compound	case	theory	remark	result
the aqueous cleavage of the Si-O bond of Si(OSiH3)2(OH)-OSiH3 (a cluster model of SiO2) by water (helped by NH3)	3 further explicit waters, etchant at 1 mol/L, associative path	PBE0-D3(BJ)/SMD//B3LYP-D4	this method missed its lab check	Gibbs energy barrier at 25 °C (largest rise from the reactants or any minimum reached first) 57.1 kJ/mol; log10 of the Eyring rate per bond in s⁻¹ (25 °C, 1 mol/L of etchant) 2.8
aqueous cleavage of the B-O bond of B(OH)2-OSi(OH)3 (a cluster model of borosilicate glass) by NH2OH (by its O)	plus 3 explicit H2O, etchant conc. 1 M, proceeding associatively on a path other than the lowest found	r2SCAN-D4/SMD//B3LYP-D4	this method missed its lab check	Gibbs energy barrier at 25 °C (largest rise from the reactants or any minimum reached first) 48.3 kJ/mol
Si–N bond cleavage by F⁻ in the silicon nitride cluster model Si(NH₂)₂F-NHSiH₃ in aqueous solution	1 further explicit water, etchant at 1 mol/L, associative path	ωB97M-V/SMD//B3LYP-D4	this method missed its lab check; with so few waters the separated reactants lie too high, so the etchant seems too reactive; ωB97M-V's Si-N barriers are far below those from measured etch rates	Gibbs energy barrier at 25 °C (largest rise from the reactants or any minimum reached first) 85.9 kJ/mol; log10 of the Eyring rate per bond in s⁻¹ (25 °C, 1 mol/L of etchant) -2.3; log10 of the second-order Eyring rate constant per bond in L mol⁻¹ s⁻¹ (25 °C, dilute limit) 2.3
reaction of the H₂F₃⁻ anion with Si(OSiH₃)₂F–OSiH₃ (model compound for SiO₂) that cleaves the Si–O linkage in water	plus 3 explicit H2O, etchant conc. 1 M, proceeding associatively on a path other than the lowest found	LC-ωPBE-D3(BJ)/SMD//B3LYP-D4	this method missed its lab check	Gibbs energy barrier at 25 °C (largest rise from the reactants or any minimum reached first) 59.2 kJ/mol
wet chemical oxidation of the Ga-P bond in GaP (cluster model Ga(OH)₂(H₂O)-PH₂) by aqueous Cl₂	stepwise oxidative pathway, 1 M etchant, 3 added explicit waters	ωB97M-V/C-PCM//B3LYP-D4	this method missed its lab check; rough, as its top isn't a saddle; the metal has fewer neighbors than in many solids, so may react far more easily than its film; the metal may hold too few waters; ωB97M-V's barriers on metals are below measured ones	Gibbs energy barrier at 25 °C (largest rise from the reactants or any minimum reached first) 6.4 kJ/mol; log10 of the Eyring rate per bond in s⁻¹ (25 °C, 1 mol/L of etchant) 11.7
aqueous cleavage of the Si-O bond of SiF3-OSi(CH3)3 (a cluster model of a silylated oxide or low-k film) by H3PO4	3 additional explicit water molecules, 1 M etchant, associative mechanism	ωB97M-V/C-PCM//B3LYP-D4	this method missed its lab check	Gibbs energy barrier at 25 °C (largest rise from the reactants or any minimum reached first) 61.3 kJ/mol; log10 of the Eyring rate per bond in s⁻¹ (25 °C, 1 mol/L of etchant) 2.0
aqueous cleavage of the Si-H bond of Si(OSiH3)3-H (a cluster model of silicon's native oxide) by OH⁻ with N(CH3)4⁺	3 additional explicit water molecules, 1 M preassociated etchant, associative pathway	ωB97M-V/SMD//B3LYP-D4	this method missed its lab check	Gibbs energy barrier at 25 °C (largest rise from the reactants or any minimum reached first) 48.5 kJ/mol; log10 of the Eyring rate per bond in s⁻¹ (25 °C, 1 mol/L of preassociated etchant) 4.3
the aqueous cleavage of the Si-O bond of SiF3-OGe(OH)3 (a cluster model of SiGe's oxide) by water (helped by H3PO4)	3 further explicit waters, etchant at 1 mol/L, an alternative to the lowest path found, associative path	LC-ωPBE-D3(BJ)/SMD//B3LYP-D4	this method missed its lab check	Gibbs energy barrier at 25 °C (largest rise from the reactants or any minimum reached first) 49.1 kJ/mol
the aqueous cleavage of the Ga-As bond of Ga(OH)2(H2O)-AsH2 (a cluster model of GaAs) by OH⁻	6 further explicit waters, etchant at 1 mol/L, hydrolysis	LC-ωPBE-D3(BJ)/SMD//B3LYP-D4	this method missed its lab check; rough, as its top isn't a saddle; the metal has fewer neighbors than in many solids, so may react far more easily than its film; the metal may hold too few waters; ωB97M-V's barriers on metals are below measured ones	Gibbs energy barrier at 25 °C (largest rise from the reactants or any minimum reached first) 74.9 kJ/mol; log10 of the Eyring rate per bond in s⁻¹ (25 °C, 1 mol/L of etchant) -0.3
HF-induced Ge–H bond rupture in GeH₃-H in aqueous media	plus 3 explicit H2O, etchant conc. 1 M, proceeding associatively on a path other than the lowest found	PBE0-D3(BJ)/SMD//B3LYP-D4	this method missed its lab check; ωB97M-V's barriers for Ge and SiGe are far above those from measured etch rates	Gibbs energy barrier at 25 °C (largest rise from the reactants or any minimum reached first) 145.5 kJ/mol
wet-etch reaction in which aqueous F⁻ breaks the Ge-H bond of a GeH(SiH₃)(OH)-H cluster modeling SiGe	3 additional explicit water molecules, 1 M etchant, associative mechanism	ωB97M-V/C-PCM//B3LYP-D4	this method missed its lab check; rough, as its top isn't a saddle; ωB97M-V's barriers for Ge and SiGe are far above those from measured etch rates	Gibbs energy barrier at 25 °C (largest rise from the reactants or any minimum reached first) 143.2 kJ/mol; log10 of the Eyring rate per bond in s⁻¹ (25 °C, 1 mol/L of etchant) -12.3
SiH₂(SiH₃)-Cl + H2O (aqueous Si-Cl cleavage assisted by HF, cluster model of halogen-etched Si)	3 additional explicit water molecules, 1 M etchant, associative mechanism	r2SCAN-D4/SMD//B3LYP-D4	this method missed its lab check; rough, as its top isn't a saddle	Gibbs energy barrier at 25 °C (largest rise from the reactants or any minimum reached first) 35.5 kJ/mol; log10 of the Eyring rate per bond in s⁻¹ (25 °C, 1 mol/L of etchant) 6.6
the aqueous cleavage of the Si-O bond of SiF3-OSi(OH)3 (a cluster model of SiO2) by HF	3 further explicit waters, etchant at 1 mol/L, associative path	PBE0-D3(BJ)/SMD//B3LYP-D4	this method missed its lab check	Gibbs energy barrier at 25 °C (largest rise from the reactants or any minimum reached first) 35.4 kJ/mol; log10 of the Eyring rate per bond in s⁻¹ (25 °C, 1 mol/L of etchant) 6.6
aqueous-phase scission of the indium–arsenic bond in In(OH)₂(H₂O)-AsH₂ (a molecular model for InAs) by HCl	microsolvated by 3 additional H2O, c(preassociated etchant) = 1 mol/L, entering ligand first adds to the metal center	PBE0-D3(BJ)/SMD//B3LYP-D4	this method missed its lab check; the metal has fewer neighbors than in many solids, so may react far more easily than its film; the metal may hold too few waters; ωB97M-V's barriers on metals are below measured ones	Gibbs energy barrier at 25 °C (largest rise from the reactants or any minimum reached first) 93.2 kJ/mol; log10 of the Eyring rate per bond in s⁻¹ (25 °C, 1 mol/L of preassociated etchant) -3.5
the aqueous cleavage of the Hf-O bond of Hf(OH)3-OHf(OH)3 (a cluster model of HfO2) by HF with H3O⁺	3 further explicit waters, etchant at 1 mol/L, its parts already together, a path on which the metal first binds the new group	ωB97M-V/C-PCM//B3LYP-D4	this method missed its lab check; the metal has fewer neighbors than in many solids, so may react far more easily than its film; the metal may hold too few waters; ωB97M-V's barriers on metals are below measured ones; forms with a further bridge, which can be much lower, were left out	Gibbs energy barrier at 25 °C (largest rise from the reactants or any minimum reached first) 84.9 kJ/mol; log10 of the Eyring rate per bond in s⁻¹ (25 °C, 1 mol/L of preassociated etchant) -2.1
aqueous reaction of H₃PO₄ with Si(NHSiH₃)₂(NH₂)–NH₂ (a molecular model of silicon nitride) to cleave the Si–N linkage	3 additional explicit water molecules, 1 M etchant, associative mechanism	ωB97M-V/C-PCM//B3LYP-D4	this method missed its lab check; ωB97M-V's Si-N barriers are far below those from measured etch rates	Gibbs energy barrier at 25 °C (largest rise from the reactants or any minimum reached first) 25.4 kJ/mol; log10 of the Eyring rate per bond in s⁻¹ (25 °C, 1 mol/L of etchant) 8.3
GeH(GeH₃)₂-H + H₂O₂ reaction (Ge–H oxidation, aqueous, Ge cluster model)	extra explicit H2O: 3, etchant: 1 mol/L, mechanism: one-step oxidation	LC-ωPBE-D3(BJ)/SMD//B3LYP-D4	this method missed its lab check; B3LYP-D4 and ωB97M-V disagree, so the saddle may be misplaced; ωB97M-V's barriers for Ge and SiGe are far above those from measured etch rates	Gibbs energy barrier at 25 °C (largest rise from the reactants or any minimum reached first) 181.5 kJ/mol; log10 of the Eyring rate per bond in s⁻¹ (25 °C, 1 mol/L of etchant) -19.0
Si–N bond cleavage by aqueous HF₂⁻ in the silicon nitride cluster model Si(OH)F₂-NHSiH₃	3 additional explicit water molecules, 1 M etchant, associative mechanism	LC-ωPBE-D3(BJ)/SMD//B3LYP-D4	this method missed its lab check; ωB97M-V's Si-N barriers are far below those from measured etch rates	Gibbs energy barrier at 25 °C (largest rise from the reactants or any minimum reached first) 29.3 kJ/mol; log10 of the Eyring rate per bond in s⁻¹ (25 °C, 1 mol/L of etchant) 7.7
the aqueous cleavage of the Si-N bond of Si(NH2)2F-NH2 (a cluster model of silicon nitride) by OH⁻	3 further explicit waters, etchant at 1 mol/L, associative path	PBE0-D3(BJ)/SMD//B3LYP-D4	this method missed its lab check; ωB97M-V's Si-N barriers are far below those from measured etch rates	Gibbs energy barrier at 25 °C (largest rise from the reactants or any minimum reached first) 64.2 kJ/mol; log10 of the Eyring rate per bond in s⁻¹ (25 °C, 1 mol/L of etchant) 1.6
aqueous Si–Br bond cleavage in SiH₃-Br by H2O with the assistance of HF	plus 3 explicit H2O, etchant conc. 1 M, proceeding associatively on a path other than the lowest found	DLPNO-CCSD(T)/CBS//B3LYP-D4 plus ωB97M-V/SMD solvation	this method missed its lab check	Gibbs energy barrier at 25 °C (largest rise from the reactants or any minimum reached first) 36.6 kJ/mol
attack of HF₂⁻ in water that breaks the Si-Si bond of Si(OSiH₃)(SiH₃)₂-SiH₃ (a model cluster for native-oxide-covered silicon)	with 3 extra water molecules treated explicitly, 1 mol L⁻¹ etchant, direct pathway involving no adduct	ωB97M-V/SMD//B3LYP-D4	this method missed its lab check; B3LYP-D4 and ωB97M-V disagree, so the saddle may be misplaced; a lower path may exist	Gibbs energy barrier at 25 °C (largest rise from the reactants or any minimum reached first) 95.3 kJ/mol; log10 of the Eyring rate per bond in s⁻¹ (25 °C, 1 mol/L of etchant) -3.9; log10 of the second-order Eyring rate constant per bond in L mol⁻¹ s⁻¹ (25 °C, dilute limit) -3.9
HF-mediated Al–N bond scission in aqueous [Al(OH)₃–NH₂]⁻ (cluster model for AlN in alkaline media)	3 extra explicit H2O, [etchant] = 1 M, incoming ligand coordinates to the metal first	PBE0-D3(BJ)/SMD//B3LYP-D4	this method missed its lab check; the metal has fewer neighbors than in many solids, so may react far more easily than its film; the metal may hold too few waters; ωB97M-V's barriers on metals are below measured ones	Gibbs energy barrier at 25 °C (largest rise from the reactants or any minimum reached first) 11.0 kJ/mol; log10 of the Eyring rate per bond in s⁻¹ (25 °C, 1 mol/L of etchant) 10.9
OH⁻-induced Si–H bond rupture in SiH(SiH₃)₂-H (a molecular model of silicon) in aqueous media	plus 4 explicit H2O, etchant conc. 1 M, proceeding associatively on a path other than the lowest found	ωB97M-V/C-PCM//B3LYP-D4	this method missed its lab check	Gibbs energy barrier at 25 °C (largest rise from the reactants or any minimum reached first) 72.9 kJ/mol
aqueous cleavage of the Si-O bond of Si(OH)2-O in the ring Si(OH)2O(SiH2O)2 (a cluster model of strained SiO2) by HF with H3O⁺	3 additional explicit water molecules, 1 M preassociated etchant, associative pathway	ωB97M-V/C-PCM//B3LYP-D4	this method missed its lab check	Gibbs energy barrier at 25 °C (largest rise from the reactants or any minimum reached first) 75.3 kJ/mol; log10 of the Eyring rate per bond in s⁻¹ (25 °C, 1 mol/L of preassociated etchant) -0.4
the aqueous oxidation of the Si-Si bond of SiHF2-SiH3 (a cluster model of silicon) by HO2⁻	3 further explicit waters, etchant at 1 mol/L, multistep oxidation	DLPNO-CCSD(T)/CBS//B3LYP-D4 plus ωB97M-V/SMD solvation	this method missed its lab check; another path, with a much lower barrier, may be taken instead	Gibbs energy barrier at 25 °C (largest rise from the reactants or any minimum reached first) 26.2 kJ/mol; log10 of the Eyring rate per bond in s⁻¹ (25 °C, 1 mol/L of etchant) 8.2
Si-O bond-breaking step for hydridosilsesquioxane (cluster model SiH(OH)₂-OSiH₃) reacting with the HF/H₃O⁺ pair in water	3 additional explicit water molecules, 1 M preassociated etchant, associative pathway	r2SCAN-D4/SMD//B3LYP-D4	this method missed its lab check	Gibbs energy barrier at 25 °C (largest rise from the reactants or any minimum reached first) 56.3 kJ/mol; log10 of the Eyring rate per bond in s⁻¹ (25 °C, 1 mol/L of preassociated etchant) 2.9
wet-etch step in which aqueous HF₂⁻ and NH₄⁺ together break the Sn-O bond of the SnO₂ model Sn(OH)₃-OSn(OH)₃	microsolvated by 3 additional H2O, c(preassociated etchant) = 1 mol/L, entering ligand first adds to the metal center	r2SCAN-D4/SMD//B3LYP-D4	this method missed its lab check; the metal has fewer neighbors than in many solids, so may react far more easily than its film; the metal may hold too few waters; ωB97M-V's barriers on metals are below measured ones; forms with a further bridge, which can be much lower, were left out	Gibbs energy barrier at 25 °C (largest rise from the reactants or any minimum reached first) 49.9 kJ/mol; log10 of the Eyring rate per bond in s⁻¹ (25 °C, 1 mol/L of preassociated etchant) 4.1
Si–N bond cleavage in Si(NH₂)₃-NHSi(CH₃)₃ (a cluster model of SiCN) by F⁻ in aqueous solution	3 additional explicit water molecules, 1 M etchant, associative mechanism	r2SCAN-D4/SMD//B3LYP-D4	this method missed its lab check; ωB97M-V's Si-N barriers are far below those from measured etch rates	Gibbs energy barrier at 25 °C (largest rise from the reactants or any minimum reached first) 71.0 kJ/mol; log10 of the Eyring rate per bond in s⁻¹ (25 °C, 1 mol/L of etchant) 0.4
HF₂⁻ attack on GeH(SiH₃)(OH)–H (molecular model of SiGe) in water with rupture of the Ge–H bond	3 additional explicit water molecules, 1 M etchant, associative mechanism	DLPNO-CCSD(T)/CBS//B3LYP-D4 plus ωB97M-V/SMD solvation	this method missed its lab check; ωB97M-V's barriers for Ge and SiGe are far above those from measured etch rates	Gibbs energy barrier at 25 °C (largest rise from the reactants or any minimum reached first) 132.9 kJ/mol; log10 of the Eyring rate per bond in s⁻¹ (25 °C, 1 mol/L of etchant) -10.5
the aqueous cleavage of the Si-C bond of Si(OH)F2-CH2SiH3 (a cluster model of SiC or SiCO) by HF	3 further explicit waters, etchant at 1 mol/L, associative path	DLPNO-CCSD(T)/CBS//B3LYP-D4 plus ωB97M-V/SMD solvation	this method missed its lab check	Gibbs energy barrier at 25 °C (largest rise from the reactants or any minimum reached first) 156.4 kJ/mol; log10 of the Eyring rate per bond in s⁻¹ (25 °C, 1 mol/L of etchant) -14.6
F⁻-facilitated Si–Si hydrolysis step in aqueous silicon etching (cluster model Si(SiH₃)F₂-SiH₃)	plus 3 explicit H2O, etchant conc. 1 M, proceeding associatively on a path other than the lowest found	ωB97M-V/C-PCM//B3LYP-D4	this method missed its lab check	Gibbs energy barrier at 25 °C (largest rise from the reactants or any minimum reached first) 63.0 kJ/mol
the aqueous cleavage of the Si-Si bond of SiH(SiH3)2-SiH3 (a cluster model of silicon) by F⁻	3 further explicit waters, etchant at 1 mol/L, an alternative to the lowest path found, direct path with no adduct	ωB97M-V/SMD//B3LYP-D4	this method missed its lab check	Gibbs energy barrier at 25 °C (largest rise from the reactants or any minimum reached first) 117.1 kJ/mol